According to r2SCAN meta-GGA, CaO2 (space group Immm) has a highest phonon frequency of 903 cm-1, a mean phonon frequency of 329 cm-1, a Debye temperature of the mean phonon frequency of 631 K, a widest phonon gap of 381 cm-1, a zero point energy of 61.1 meV/atom and an isochoric specific heat at 298 K of 0.835 J/(g K).